Simulation summary

| Formula | Case | Theory | Remark | ¹⁷O quadrupolar coupling constant C_Q [MHz] |
|---|---|---|---|---|
| a-InGaZnO4 (cooling rate 3 K/ps) | O atom (bonded to 2 In and 2 Zn; 2.95 Å from the defect) at interstitial H (charge +1; as a hydroxyl; nearest metals Zn at 2.4 Å, Zn at 2.4 Å, In at 2.6 Å, Zn at 2.7 Å and In at 2.9 Å) | HSE06 on r2SCAN geometries | such values missed their lab check; a learned potential made the glass | 2.82 |